Q: What does PBEsol ΔSCF on r²SCAN+rVV10 geometries give for an I atom (in I3Si; bonded to Si; one of 3 alike) of reacted SiI4 (split into I3Si (on O) and I (with no bond to the surface)) on amorphous Al₂O₃ with a surface OH density of 7.2 nm⁻² (coverage 0.90 per nm²) (remark: its lab check passed, but had no case like this; one small patch, and a learned potential made the glass; the surface is metastable, as it has a lower form; other products may be lower)?
A: The I 3d5/2 binding energy (referenced to the vacuum level of the adsorbate-free surface, calibrated to one measured line) is 625.30 eV.

Task: estimate the r²SCAN ΔSCF on r²SCAN+rVV10 geometries result for an I atom (bonded to Zr, and to Cu of the surface; one of 2 alike) of intact adsorbed ZrI4 on clean (111) surface of copper (coverage 1.14 per nm²) (remark: its lab check passed, but had no case like this).
Answer: iodine 3d5/2 electron binding energy below the Fermi level after calibration against a single experimental peak 619.62 eV

Q: What does PBEsol ΔSCF on r²SCAN+rVV10 geometries give for an I atom (in H2ISi; bonded to Si; accepting an H bond from O) of the adsorbed product of the step O-H* + SiH2I2 → O-SiH2I* + HI on α-cristobalite SiO₂(101) surface with 4.9 single silanol groups per nm² (coverage 0.61 per nm²) (remark: its lab check passed, but had no case like this; the product may have lower forms)?
A: The I 3d5/2 binding energy (referenced to the vacuum level of the adsorbate-free surface, calibrated to one measured line) is 626.24 eV.

Q: What does r²SCAN ΔSCF on r²SCAN+rVV10 geometries give for an I atom (in I3Ti; bonded to Ti, and to 3 Ru of the surface; one of 3 alike) of reacted TiI4 (split into I3Ti (on Ru) and I (on Ru)) on clean (0001) surface of ruthenium (coverage 0.99 per nm²) (remark: its lab check passed, but had no case like this; other products may be lower)?
A: The iodine 3d5/2 electron binding energy below the Fermi level after calibration against a single experimental peak is 620.30 eV.

Task: estimate the HSE06 ΔSCF on r²SCAN+rVV10 geometries result for an I atom (bonded to Si; one of 3 alike) of intact adsorbed SiI4 on adsorbate-free Si(100) with buckled Si-Si dimers in a p(2×2) arrangement (coverage 0.85 per nm²) (remark: its lab check passed, but had no case like this; at best metastable, as a reacted form is lower; less sure, as electrons probably drifted into a level that the hole pulls down).
Answer: I 3d5/2 binding energy (referenced to the vacuum level of the adsorbate-free surface, calibrated to one measured line) 625.37 eV